Within BLYP, neutral carbon at an interstitial site (Cᵢ) in tetragonal Hf₂SnSb₃ (P-4m2, #115) (24 atoms per supercell, pure elements as reference) (remark: doubtful: it includes the strain energy of another functional's geometry) is found to have a ΔE_f of 1.61 eV.